Calculations on PtIrRh6 (No. 129) (2/2 superlattice) with DFT-r2SCAN yield a volume of 14 Å³ per atom.